First-principles data

Q: What does RPBE//rev-vdW-DF2 give for CH3CH(CH3)OH* dissociation to CH3CH(CH2)OH* + H* on F/Rh(111) with 9.9 F atoms/nm² (1.01 nm² cell) (remark: any barrier to entering the layer is left out)?
A: The transition-state energy relative to the gas-phase reactant is 0.80 eV.

Task: estimate the r2SCAN+rVV10//rev-vdW-DF2 result for CH3OH* → CH3O* + H* on Mo(110) precovered with 1.8 CH2CHCHCH2/nm² (1.12 nm² cell) (remark: the same calculation in rev-vdW-DF2 missed its lab check on clean surfaces' barriers; the layer has a lower arrangement that the search missed; any barrier to entering the layer is left out).
Answer: transition-state energy relative to the gas-phase reactant -0.79 eV

Task: estimate the RPBE//rev-vdW-DF2 result for the reaction HCOOH* → HCO* + OH* on Ru(0001) precovered with 1.3 dmbd per nm² (1.59 nm² cell, dmbd: 2,3-dimethylbutadiene) (remark: any barrier to entering the layer is left out).
Answer: transition-state energy relative to the gas-phase reactant 0.43 eV